compound, space group, case, functional, remark, result
H₂SO₄-mediated In–As bond scission in the InAs model cluster In(OH)₂(H₂O)-AsH₂ in water, -, "1 M pre-complexed etchant, +3 explicit H2O, new metal-ligand bond forms first", PBE0-D3(BJ)/SMD//B3LYP-D4, this method missed its lab check; includes the metal's uptake of water; the metal may hold too few waters, "G(reactant complex) − G(separated reactants) at 25 °C -86.3 kJ mol⁻¹; relative free energy ΔG of IM1 at 25 °C (bond still intact, new ligand other than water at the metal centre, separated reactants taken as zero) -95.2 kJ mol⁻¹; Gibbs energy ΔG at 25 °C of transition state 2 (2 hydrogen transfers) referenced to infinitely separated reactants -10.7 kJ mol⁻¹; second-intermediate free energy referenced to the free reactants (bond not yet broken, entering group other than water bonded to the metal, 25 °C) -44.8 kJ mol⁻¹; free energy of the In–O bond-forming transition state TS3 relative to the isolated reactants at 25 °C -38.3 kJ mol⁻¹; ΔG of INT3 vs. separated reactants (bond intact, new ligand other than H2O on the metal, 25 °C) -43.6 kJ mol⁻¹"
"H atom transfer from adsorbed H₂O to the Al-terminated Al₃Ta(110) surface, leaving OH*", -, -, harmonic transition-state theory on rev-vdW-DF2, this method missed its lab check on barriers, log10 k_fwd (s⁻¹) at 200 °C 8.5; log10 k_fwd (s⁻¹) at 300 °C 9.2; log10 k_fwd (s⁻¹) at 400 °C 9.7; log10 of the backward rate constant in site⁻¹ s⁻¹ at 300 °C and unit coverages 1.8; log10 of the probability of reaction per surface impingement from the gas at 300 °C -1.5
isolated Ar⁰–Pt⁰ atom pair, -, "unrestricted formalism, lowest electronic state obtained", scalar-relativistic CCSD(T), unlike r2SCAN's, Nα − Nβ at R = 2.4 Å 0.00; Nα − Nβ at R = 2.6 Å 0.00
clean p(2×2)-reconstructed Si₀.₅Ge₀.₅(100) surface with asymmetric dimers, -, "reaction SiCl4 → SiCl3* + Cl*, A = 1.22 nm², P = 10 Pa", transition-state theory on r²SCAN+rVV10, this method missed its lab check on sticking probabilities; a lower path may exist; one random arrangement of the alloy; the saddle covers only part of the step; with estimated vibrations, "Arrhenius parameter Ea for the rate constant from the adsorbed state at 250 °C 0.48 eV; log10 of the prefactor of the reaction from the adsorbed state in s⁻¹ at 250 °C 12.7; common logarithm of the forward reaction rate coefficient (per second, from the adsorbed state) at 250 °C 8.2; log10 of the back-reaction rate constant in s⁻¹ at 250 °C -6.1; log10 of the reactive sticking coefficient at 250 °C -4.2"
AlIr, Pm3̄m, "γ-line for a rigid shift of 1/2[11̄1] on the (110) plane, ε⊥ = +3% (tension positive), energies as enthalpies at the resulting constant normal stress", RPBE on r²SCAN geometries, not checked against measurements, "generalised stacking fault energy at complete slip, with relaxation restricted to the normal direction 779 mJ/m²"
amorphous In-Ga-Zn-O (In:Ga:Zn = 5:1:6), -, "O atom (bonded to 2 In and 2 Zn; 3.64 Å from the defect) (the higher in coupling of 2 such) at an O vacancy holding one H (charge -1; as H on metal; the missing O was bonded to 1 In, 1 Ga and 1 Zn; nearest metals In at 1.7 Å, In at 2.0 Å, In at 2.3 Å, Zn at 2.3 Å and Zn at 3.7 Å)", LAK on r²SCAN geometries, "such values missed their lab check; a learned potential made the glass; the structure isn't a minimum in HSE06; metals trap two of the electrons, and in HSE06 such forms are almost never as stable as charge +1", electric quadrupole coupling constant C_Q of the O-17 nucleus -3.07 MHz
silicon (100) surface in the 2×1 reconstruction with one hydrogen atom bonded to each dimer atom, -, "O atom (in C3H6O2; bonded to C, and to Si of the surface) of reacted EtCOOH (inserted into a surface Si-Si bond), θ = 0.85 nm⁻²", r²SCAN on r²SCAN+rVV10 geometries, other products may be lower, "Bader effective charge of oxygen in the ground state -1.41 e; Q_Bader of O (final state, incl. core-hole charge) -0.82 e; core-hole-induced increase in the adsorbate's Bader electron count (overestimates CT) 0.30"
α-quartz silicon dioxide, P3₂21, "As-for-Si substitution complexed with the O vacancy (AsSi–VO), spin magnetic moments of 0 and 1 μB in charge states +1 and 0, respectively, metastable in charge state 0", DD-r²SCAN, "one vibration describes it poorly; from an extrapolated curve; such barriers missed their lab check, and real ones can be far lower", "classical electron trapping barrier from configuration-coordinate potential energy curves, defect charge +1 before capture 0.03 eV; nonradiative electron capture barrier in the Marcus approximation, charge state +1 before capture 0.00 eV"